DFT (r2SCAN) run on amorphous In-Ga-Zn oxide (In:Ga:Zn = 2:2:1), O atom (bonded to 2 In, 1 Ga and 1 Zn; 3.93 Å from the defect) at interstitial H (charge +1; as a hydroxyl; nearest metals Ga at 2.5 Å, Ga at 2.5 Å, In at 2.6 Å, Ga at 2.7 Å and In at 3.1 Å) (remark: such values missed their lab check; a learned potential made the glass; the sign means little, as η is near 1) finished: ¹⁷O QCC (C_Q) = 3.17 MHz, η (EFG) = 0.92
LAK on r²SCAN geometries run on amorphous-phase Ga2O3, O atom (bonded to 4 Ga at 1.85 to 2.10 Å), quenched sample no. 4, free of defects (remark: such values missed their lab check; a learned potential made the glass) finished: ¹⁷O QCC (C_Q) = 2.74 MHz
HSE06 on r²SCAN geometries run on amorphous mixed oxide of indium, gallium and zinc in the atomic proportions 4:1:1, O atom (bonded to 3 In and 1 Zn; 3.77 Å from the defect) at interstitial H (charge -1; as a hydroxyl; nearest metals In at 2.3 Å, Zn at 2.4 Å, In at 2.5 Å, Zn at 2.5 Å and In at 2.7 Å) (remark: such values missed their lab check; a learned potential made the glass; it may ionize in a larger cell; metals trap two of the electrons, and in HSE06 such forms are almost never as stable as charge +1) finished: ¹⁷O QCC (C_Q) = 1.72 MHz
DFT (r2SCAN) run on amorphous mixed oxide of indium, gallium and zinc in the atomic proportions 5:1:3, O atom (bonded to 4 In; 3.89 Å from the defect) at an O vacancy holding one H (charge +1; as H on metal; the missing O was bonded to 3 In and 1 Zn; nearest metals In at 2.0 Å, In at 2.2 Å, Zn at 2.2 Å, In at 2.7 Å and In at 3.5 Å) (remark: such values missed their lab check; a learned potential made the glass) finished: ¹⁷O QCC (C_Q) = 1.01 MHz, η (EFG) = 0.29
LAK on r²SCAN geometries run on non-crystalline Ga-Zn oxide of metal composition Ga:Zn = 2:1, O atom (bonded to 1 Ga and 2 Zn; 3.38 Å from the defect) at an O vacancy (charge +2; the missing O was bonded to 2 Ga and 1 Zn; nearest metals Zn at 2.6 Å, Ga at 2.9 Å, Ga at 3.0 Å, Ga at 3.1 Å and Ga at 3.2 Å) (remark: such values missed their lab check; a learned potential made the glass) finished: ¹⁷O QCC (C_Q) = 4.55 MHz
DFT (r2SCAN) run on amorphous InGaZnO4 of low density (5.53 g/cm³), O atom (bonded to 1 In, 1 Ga and 2 Zn at 1.86 to 2.16 Å), defect-free, quenched sample 4 (remark: such values missed their lab check; a learned potential made the glass) finished: ¹⁷O QCC (C_Q) = 3.22 MHz, η (EFG) = 0.72
LAK on r²SCAN geometries run on non-crystalline Ga-Zn oxide of metal composition Ga:Zn = 1:2, O atom (bonded to 1 Ga and 3 Zn; 3.42 Å from the defect) at interstitial H (charge +1; as a hydroxyl; nearest metals Zn at 2.3 Å, Zn at 2.4 Å, Ga at 2.5 Å, Zn at 2.5 Å and Zn at 2.6 Å) (remark: such values missed their lab check; a learned potential made the glass; the sign means little, as η is near 1) finished: ¹⁷O QCC (C_Q) = -2.00 MHz
DFT (r2SCAN) run on amorphous mixed oxide of indium, gallium and zinc in the atomic proportions 3:2:1, O atom (bonded to 2 Ga and 1 Zn; 3.88 Å from the defect) at an O vacancy holding one H (charge -1; as H on metal; the missing O was bonded to 2 In and 2 Ga; nearest metals In at 2.0 Å, In at 2.3 Å, Ga at 2.3 Å, Ga at 2.3 Å and In at 2.9 Å) (remark: such values missed their lab check; a learned potential made the glass; it may ionize in a larger cell; metals trap two of the electrons, and in HSE06 such forms are almost never as stable as charge +1) finished: ¹⁷O QCC (C_Q) = 3.83 MHz, η (EFG) = 0.63
HSE06 on r²SCAN geometries run on non-crystalline Ga-Zn oxide of metal composition Ga:Zn = 5:1, O atom (bonded to 2 Ga and 1 Zn at 1.83 to 2.07 Å), quenched sample no. 2, free of defects (remark: such values missed their lab check; a learned potential made the glass) finished: ¹⁷O QCC (C_Q) = 5.18 MHz
LAK on r²SCAN geometries run on amorphous mixed oxide of indium, gallium and zinc in the atomic proportions 5:1:6, O atom (bonded to 2 In and 2 Zn; 3.01 Å from the defect) at an O vacancy holding one H (charge -1; as H on metal; the missing O was bonded to 1 In and 3 Zn; nearest metals Zn at 1.6 Å, Zn at 1.8 Å, In at 2.0 Å, Zn at 2.2 Å and Zn at 3.1 Å) (remark: such values missed their lab check; a learned potential made the glass; it may ionize in a larger cell; metals trap two of the electrons, and in HSE06 such forms are almost never as stable as charge +1) finished: ¹⁷O QCC (C_Q) = 1.93 MHz
DFT (r2SCAN) run on amorphous mixed oxide of indium, gallium and zinc in the atomic proportions 10:1:1, O atom (bonded to 3 In and 1 Ga; 3.91 Å from the defect) at interstitial H (charge -1; as H on metal; nearest metals In at 1.8 Å, In at 2.1 Å, In at 2.9 Å, In at 2.9 Å and In at 3.2 Å) (remark: such values missed their lab check; a learned potential made the glass; usually not the lowest form at this charge) finished: ¹⁷O QCC (C_Q) = -2.74 MHz, η (EFG) = 0.41
LAK on r²SCAN geometries run on amorphous In-Zn oxide (In:Zn = 1:1), O atom (bonded to 2 In and 2 Zn; to 2 In and 1 Zn without the defect; 2.70 Å from the defect) at interstitial H (charge -1; as H on metal; nearest metals Zn at 1.8 Å, In at 1.9 Å, Zn at 2.0 Å, Zn at 3.0 Å and In at 3.1 Å) (remark: such values missed their lab check; a learned potential made the glass; it may ionize in a larger cell; usually not the lowest form at this charge) finished: ¹⁷O QCC (C_Q) = -3.90 MHz
HSE06 on r²SCAN geometries run on amorphous mixed oxide of indium, gallium and zinc in the atomic proportions 3:1:2, O atom (bonded to 3 In and 1 Zn; 2.41 Å from the defect) at an O vacancy (charge +2; the missing O was bonded to 2 In and 1 Zn; nearest metals Zn at 2.0 Å, In at 2.3 Å, In at 2.6 Å, Ga at 3.2 Å and Zn at 3.3 Å) (remark: such values missed their lab check; a learned potential made the glass) finished: ¹⁷O QCC (C_Q) = 3.01 MHz
HSE06 on r²SCAN geometries run on amorphous mixed oxide of indium, gallium and zinc in the atomic proportions 4:2:3, O atom (bonded to 1 In, 1 Ga and 1 Zn; 2.91 Å from the defect) at an O vacancy (charge 0; the missing O was bonded to 3 In; nearest metals In at 1.6 Å, In at 2.0 Å, In at 2.2 Å, Ga at 3.0 Å and Zn at 3.2 Å) (remark: such values missed their lab check; a learned potential made the glass; the sign means little, as η is near 1) finished: ¹⁷O QCC (C_Q) = -5.26 MHz
HSE06 on r²SCAN geometries run on amorphous mixed oxide of indium, gallium and zinc in the atomic proportions 2:3:1, O atom (bonded to 1 In and 3 Zn at 1.97 to 2.34 Å), quenched sample no. 2, free of defects (remark: such values missed their lab check; a learned potential made the glass) finished: ¹⁷O QCC (C_Q) = -3.17 MHz
HSE06 on r²SCAN geometries run on amorphous mixed oxide of indium, gallium and zinc in the atomic proportions 1:2:1, O atom (bonded to 1 In and 2 Ga; 3.09 Å from the defect) at an O vacancy holding two H (charge +2; as one H on metal and a hydroxyl; the missing O was bonded to 1 In, 2 Ga and 1 Zn; nearest metals Zn at 1.8 Å, In at 2.0 Å, Ga at 2.4 Å, Ga at 2.8 Å and Ga at 3.2 Å) (remark: such values missed their lab check; a learned potential made the glass; includes a lasting rearrangement of the glass) finished: ¹⁷O QCC (C_Q) = 5.90 MHz
HSE06 on r²SCAN geometries run on non-crystalline Ga-Zn oxide of metal composition Ga:Zn = 1:1, O atom (bonded to 1 Ga and 2 Zn at 1.80 to 1.95 Å), quenched sample no. 2, free of defects (remark: such values missed their lab check; a learned potential made the glass) finished: ¹⁷O QCC (C_Q) = 4.45 MHz
DFT (r2SCAN) run on non-crystalline In-Ga oxide of metal composition In:Ga = 3:1, O atom (bonded to 1 In and 2 Ga; to 2 In and 1 Ga without the defect; 2.91 Å from the defect) at an O vacancy holding one H (charge -1; as H on metal; the missing O was bonded to 3 In and 1 Ga; nearest metals In at 2.1 Å, Ga at 2.2 Å, In at 2.5 Å, In at 2.7 Å and In at 3.7 Å) (remark: such values missed their lab check; a learned potential made the glass; it may ionize in a larger cell; metals trap two of the electrons, and in HSE06 such forms are almost never as stable as charge +1) finished: ¹⁷O QCC (C_Q) = 4.11 MHz, η (EFG) = 0.51
LAK on r²SCAN geometries run on amorphous mixed oxide of indium, gallium and zinc in the atomic proportions 2:1:1, O atom (bonded to 2 In, 1 Ga and 1 Zn; 2.63 Å from the defect) at an O vacancy (charge 0; the missing O was bonded to 2 In and 2 Zn; nearest metals Zn at 1.6 Å, Zn at 1.9 Å, In at 2.1 Å, In at 2.5 Å and Ga at 3.4 Å) (remark: such values missed their lab check; a learned potential made the glass) finished: ¹⁷O QCC (C_Q) = -1.63 MHz
r²SCAN with semicore states run on amorphous mixed oxide of indium, gallium and zinc in the atomic proportions 2:1:3, O atom (bonded to 1 In, 1 Ga and 1 Zn at 1.86 to 2.22 Å), quenched sample no. 2, free of defects (remark: such values missed their lab check; a learned potential made the glass) finished: ¹⁷O QCC (C_Q) = 4.42 MHz
DFT (r2SCAN) run on non-crystalline In-Ga oxide of metal composition In:Ga = 1:2, O atom (bonded to 3 Ga; 2.82 Å from the defect) at an O vacancy holding one H (charge +1; as H on metal; the missing O was bonded to 1 In and 2 Ga; nearest metals Ga at 1.9 Å, Ga at 2.0 Å, In at 2.3 Å, In at 3.3 Å and Ga at 3.5 Å) (remark: such values missed their lab check; a learned potential made the glass) finished: ¹⁷O QCC (C_Q) = 6.18 MHz, η (EFG) = 0.16
DFT (r2SCAN) run on amorphous In-Zn oxide (In:Zn = 1:2), O atom (bonded to 1 In and 3 Zn; 3.29 Å from the defect) at interstitial H (charge +1; as a hydroxyl; nearest metals Zn at 2.3 Å, Zn at 2.4 Å, In at 2.4 Å, Zn at 2.4 Å and In at 2.8 Å) (remark: such values missed their lab check; a learned potential made the glass) finished: ¹⁷O QCC (C_Q) = 3.29 MHz, η (EFG) = 0.32
HSE06 on r²SCAN geometries run on amorphous mixed oxide of indium, gallium and zinc in the atomic proportions 1:3:6, O atom (bonded to 1 Ga and 3 Zn at 1.84 to 2.35 Å), quenched sample no. 2, free of defects (remark: such values missed their lab check; a learned potential made the glass; the sign means little, as η is near 1) finished: ¹⁷O QCC (C_Q) = -2.74 MHz
LAK on r²SCAN geometries run on amorphous-phase In2O3, O atom (bonded to 3 In at 2.08 to 2.11 Å), quenched sample no. 1, free of defects (remark: such values missed their lab check; a learned potential made the glass) finished: ¹⁷O QCC (C_Q) = 4.18 MHz
r²SCAN with semicore states run on non-crystalline In-Zn oxide of metal composition In:Zn = 1:3, O atom (bonded to 1 In and 3 Zn at 1.96 to 2.32 Å), quenched sample no. 2, free of defects (remark: such values missed their lab check; a learned potential made the glass) finished: ¹⁷O QCC (C_Q) = -2.14 MHz
DFT (r2SCAN) run on non-crystalline In-Zn oxide of metal composition In:Zn = 2:1, O atom (bonded to 3 In and 1 Zn; 3.75 Å from the defect) at interstitial H (charge -1; as H on metal; nearest metals In at 1.8 Å, In at 1.9 Å, Zn at 2.9 Å, In at 3.0 Å and Zn at 3.4 Å) (remark: such values missed their lab check; a learned potential made the glass; usually not the lowest form at this charge) finished: ¹⁷O QCC (C_Q) = 3.33 MHz, η (EFG) = 0.61
DFT (r2SCAN) run on amorphous In-Zn oxide (In:Zn = 1:5), O atom (bonded to 3 In and 1 Zn; 2.89 Å from the defect) at an O vacancy holding two H (charge +2; as one H on metal and a hydroxyl; the missing O was bonded to 1 In and 3 Zn; nearest metals Zn at 1.9 Å, Zn at 2.2 Å, In at 2.3 Å, Zn at 2.8 Å and Zn at 3.1 Å) (remark: such values missed their lab check; a learned potential made the glass) finished: ¹⁷O QCC (C_Q) = 3.02 MHz, η (EFG) = 0.63
DFT (r2SCAN) run on amorphous mixed oxide of indium, gallium and zinc in the atomic proportions 1:3:2, O atom (bonded to 2 Ga and 1 Zn; 3.65 Å from the defect) (the higher in coupling of 2 such) at interstitial H (charge -1; as H on metal; nearest metals Ga at 1.6 Å, Ga at 2.4 Å, Zn at 2.4 Å, Ga at 2.8 Å and Zn at 2.9 Å) (remark: such values missed their lab check; a learned potential made the glass; usually not the lowest form at this charge; includes a lasting rearrangement of the glass) finished: ¹⁷O QCC (C_Q) = 5.62 MHz, η (EFG) = 0.22